{"formula": "Tc2Pb8O11", "sg": "#126", "xc": "r²SCAN", "density ρ [g/cm^3]": 7.84, "energy relative to competing phases [meV atom⁻¹]": 186, "cohesive energy (E_coh) [eV/atom]": 4.29}
{"formula": "Pd3NiSi4", "sg": "#12", "xc": "r²SCAN", "B_0 [GPa]": 159}
{"formula": "GaZrSc2", "sg": "#164", "case": "species: O2", "xc": "r²SCAN", "exothermicity of the O2 uptake reaction [eV per molecule]": 13.05, "first-step gravimetric O2 capacity [%]": 4.2}
{"formula": "Y14LiNaSi16", "sg": "#25", "xc": "r²SCAN", "formation enthalpy [eV/atom]": -0.79}
{"formula": "Ni6OF10", "sg": "#2", "xc": "r²SCAN+U", "maximum atomic magnetic moment μ_max [Bohr magnetons]": 1.75, "magnetisation μ_0M [T]": 0.00, "min(E_non-FM) − E_FM [meV per magnetic atom]": -17}
{"formula": "pyrite-type PdAs2 (100) surface", "case": "sites: 1", "xc": "RPA, on RPBE's structures", "O adsorption energy (RPA) [eV]": 1.27, "OH adsorption energy (RPA) [eV]": 0.18, "E_ads(O) − E_ads(OH) (RPA) [eV]": 1.10}
{"formula": "ScCa2SbN4", "sg": "#13", "xc": "r²SCAN+rVV10", "mean atomic volume [Å³ per atom]": 12.8}
{"formula": "TiCa2O4", "sg": "#55", "xc": "HSE06", "theoretical smallest direct band-gap energy E_g,dir [eV]": 4.33}
{"formula": "Al2CuSc", "sg": "#225", "xc": "r²SCAN", "theoretical band gap [eV]": 0.00}
{"formula": "WBS4 (001) surface", "sg": "#4", "case": "against: water", "xc": "r²SCAN+rVV10", "semi-local DFT ionization potential (IP) [eV]": 5.68, "electron affinity (semilocal DFT) [eV]": 3.61}
{"formula": "FeLa2NaO6", "sg": "#14", "xc": "HSE06", "theoretical smallest direct band-gap energy E_g,dir [eV]": 2.97}
{"formula": "Mo2C (011) surface", "sg": "#58", "xc": "r²SCAN", "specific surface energy [J/m^2]": 2.54}